Simulation summary

We ran rev-vdW-DF2 on gaseous Al2(C7H17N2O)2(Me)4 (C7H17N2O has SMILES CN(C)CC([O-])CN(C)C) (from the crystal with space group P-1, 1 formula unit per primitive cell, hypothetical packing copied from the In analogue, an ordered model of a disordered crystal) and found that its permanent dipole moment is 1.22 D, its ⟨Al–O⟩ is 1.923 Å and its ⟨Al–C⟩ is 1.997 Å.
When gaseous In(OtBu)3(C2H7N) (C2H7N has SMILES CNC) (from the crystal with space group P21/c, 4 formula units per primitive cell, hypothetical packing copied from the Ga analogue, an ordered model of a disordered crystal) is calculated with rev-vdW-DF2, the permanent dipole moment is 3.28 D, the ⟨In–O⟩ is 2.040 Å and the ⟨In–N⟩ is 2.324 Å.
We ran ωB97M-V without VV10//ωB97X-D3(BJ) on gaseous SbMe2 (name: dimethylantimony) and found that its permanent dipole moment is 0.74 D.
When gaseous Mo(CH2CHCH2)Cp(CO) is calculated with ωB97X-D3(BJ), the total dipole moment is 2.47 D.
When gaseous BCl(OH)2 is calculated with PBE0-D3(BJ), the permanent dipole moment is 1.00 D, the highest occupied molecular orbital eigenvalue, ε_HOMO is -9.30 eV, the calculated H-L gap is 8.86 eV, the ZPE is 93.7 kJ/mol, the standard entropy S° at 298 K is 282 J/(mol K) and the harmonic vibrational frequency of the most intense IR band is 1267 cm-1.
We ran ωB97M-V without VV10//ωB97X-D3(BJ) on gaseous AlCl(SMe) (name: chloro(methanethiolato)aluminium) and found that its permanent dipole moment is 0.38 D.
We ran ωB97M-V without VV10//ωB97X-D3(BJ) on gaseous SeHPh (name: hydrido(phenyl)selenium) and found that its permanent dipole moment is 0.93 D.
We ran ωB97X-D3(BJ) on gaseous Sn(C2H5)Cl and found that its total dipole moment is 2.95 D.
We ran ωB97M-V without VV10//ωB97X-D3(BJ) on gaseous PtF6 (name: platinum hexafluoride) and found that its permanent dipole moment is 0.00 D.
When a free pair of neutral aluminum and rhodium atoms (lowest-energy state found, μ > 0 for Rh(δ+) polarity) is calculated with scalar-relativistic r2SCAN, the μ(R = 1.8 Å) is 0.27 D and the μ(R = 2 Å) is 0.56 D.
When a free pair of neutral copper and iridium atoms (lowest-energy state found, μ > 0 for Ir(δ+) polarity) is calculated with scalar-relativistic r2SCAN, the μ(R = 0.8 Å) is 3.17 D, the μ(R = 0.9 Å) is 3.00 D, the μ(R = 1 Å) is 2.64 D, the μ(R = 1.1 Å) is 2.16 D, the μ(R = 1.2 Å) is 1.66 D and the μ(R = 1.3 Å) is 1.18 D.
When a free pair of neutral yttrium and technetium atoms (lowest-energy state found, μ > 0 for Tc(δ+) polarity) is calculated with scalar-relativistic r2SCAN, the μ(R = 0.3 Å) is -1.94 D, the μ(R = 0.35 Å) is 2.30 D, the μ(R = 0.4 Å) is 1.53 D, the μ(R = 0.45 Å) is 0.63 D, the μ(R = 0.5 Å) is 0.41 D and the μ(R = 0.6 Å) is 0.73 D.
We ran ωB97X-D3(BJ) on gaseous MoO2(HCOO)I and found that its total dipole moment is 3.43 D.
We ran ωB97M-V without VV10//ωB97X-D3(BJ) on gaseous Al(OH)3 (name: trihydroxoaluminium) and found that its permanent dipole moment is 0.03 D.
When gaseous SnMe2(iPr) (name: isopropyldimethyltin) is calculated with ωB97M-V without VV10//ωB97X-D3(BJ), the permanent dipole moment is 0.35 D.
When an isolated pair of neutral O and Ti atoms (lowest electronic state found, positive if the Ti end is positive) is calculated with scalar-relativistic r2SCAN, the μ(R = 0.4 Å) is -1.22 D, the μ(R = 0.45 Å) is 0.31 D, the μ(R = 0.5 Å) is -0.16 D, the μ(R = 0.6 Å) is -1.29 D, the μ(R = 0.7 Å) is -2.52 D and the μ(R = 0.8 Å) is -3.33 D.
When gaseous Ge(OEt)4 is calculated with PBE0-D3(BJ), the permanent dipole moment is 0.06 D, the highest occupied molecular orbital eigenvalue, ε_HOMO is -7.91 eV, the calculated H-L gap is 7.76 eV, the ZPE is 744.1 kJ/mol, the standard entropy S° at 298 K is 571 J/(mol K) and the harmonic vibrational frequency of the most intense IR band is 1130 cm-1.
When a free pair of neutral nitrogen and tantalum atoms (lowest-energy state found, μ > 0 for Ta(δ+) polarity) is calculated with scalar-relativistic r2SCAN, the μ(R = 1.1 Å) is -0.80 D, the μ(R = 1.2 Å) is 0.45 D, the μ(R = 1.3 Å) is 1.07 D, the μ(R = 1.4 Å) is 2.06 D and the μ(R = 1.5 Å) is 2.91 D.
We ran PBE0-D3(BJ) on gaseous Hf(iPr)Cl3 and found that its permanent dipole moment is 1.61 D, its highest occupied molecular orbital eigenvalue, ε_HOMO is -7.50 eV, its calculated H-L gap is 5.88 eV, its ZPE is 250.0 kJ/mol, its standard entropy S° at 298 K is 456 J/(mol K) and its harmonic vibrational frequency of the most intense IR band is 391 cm-1.
We ran PBE0-D3(BJ) on gaseous IrCp(CO)(PMe3) and found that its permanent dipole moment is 3.95 D, its highest occupied molecular orbital eigenvalue, ε_HOMO is -5.08 eV, its calculated H-L gap is 4.71 eV, its ZPE is 546.2 kJ/mol, its standard entropy S° at 298 K is 509 J/(mol K) and its harmonic vibrational frequency of the most intense IR band is 2035 cm-1.
When gaseous ZnMe(dmae) (name: (2-dimethylaminoethoxo)(methyl)zinc) is calculated with ωB97M-V without VV10//ωB97X-D3(BJ), the permanent dipole moment is 4.27 D.
When gaseous [InMe2F]2 is calculated with PBE0-D3(BJ), the permanent dipole moment is 0.01 D, the highest occupied molecular orbital eigenvalue, ε_HOMO is -7.46 eV, the calculated H-L gap is 6.85 eV, the ZPE is 385.1 kJ/mol, the standard entropy S° at 298 K is 555 J/(mol K) and the harmonic vibrational frequency of the most intense IR band is 388 cm-1.
When gaseous CuC5F3H9O5P, the monomer of Cu4(C3H9O3P)4(O2CCF3)4 (C3H9O3P has SMILES COP(OC)OC) (from the crystal with space group P-1, 2 formula units per primitive cell, an ordered model of a disordered crystal) is calculated with rev-vdW-DF2, the permanent dipole moment is 9.30 D and the lowest normal-mode frequency (harmonic) is 10 cm-1.
When gaseous Mo(NtBu)2(NEt2)2 is calculated with PBE0-D3(BJ), the permanent dipole moment is 0.45 D, the highest occupied molecular orbital eigenvalue, ε_HOMO is -5.49 eV, the calculated H-L gap is 4.92 eV, the ZPE is 1393.6 kJ/mol, the standard entropy S° at 298 K is 772 J/(mol K) and the harmonic vibrational frequency of the most intense IR band is 1276 cm-1.
When a free pair of neutral argon and krypton atoms (lowest-energy state found, μ > 0 for Kr(δ+) polarity) is calculated with scalar-relativistic r2SCAN, the μ(R = 3 Å) is -0.07 D, the μ(R = 3.25 Å) is -0.03 D and the μ(R = 3.5 Å) is -0.02 D.
When gaseous Nb(O)H2 (name: dihydridooxoniobium) is calculated with ωB97M-V without VV10//ωB97X-D3(BJ), the permanent dipole moment is 3.96 D.
When gaseous Hf(SMe)4 is calculated with PBE0-D3(BJ), the permanent dipole moment is 0.05 D, the highest occupied molecular orbital eigenvalue, ε_HOMO is -6.95 eV, the calculated H-L gap is 5.17 eV, the ZPE is 406.5 kJ/mol, the standard entropy S° at 298 K is 573 J/(mol K) and the harmonic vibrational frequency of the most intense IR band is 375 cm-1.
We ran scalar-relativistic r2SCAN on a free pair of neutral germanium and thallium atoms (lowest-energy state found, μ > 0 for Tl(δ+) polarity) and found that its μ(R = 1.4 Å) is 0.69 D, its μ(R = 1.5 Å) is 0.87 D, its μ(R = 1.6 Å) is 1.03 D, its μ(R = 1.8 Å) is 1.29 D, its μ(R = 2 Å) is 0.62 D and its μ(R = 2.2 Å) is 0.97 D.
We ran ωB97M-V without VV10//ωB97X-D3(BJ) on gaseous MgH(NH2) (name: amidohydridomagnesium) and found that its permanent dipole moment is 0.64 D.
When gaseous W(N(CH3)2)F5 is calculated with ωB97X-D3(BJ), the total dipole moment is 5.59 D.
We ran scalar-relativistic r2SCAN on a free pair of neutral phosphorus and rhodium atoms (lowest-energy state found, μ > 0 for Rh(δ+) polarity) and found that its μ(R = 1.8 Å) is 0.59 D and its μ(R = 2 Å) is 1.79 D.
We ran ωB97M-V without VV10//ωB97X-D3(BJ) on gaseous CH3CF3 (name: 1,1,1-trifluoroethane) and found that its permanent dipole moment is 2.34 D and its static electronic polarizability (α_xx + α_yy + α_zz)/3 is 4.48 Å3.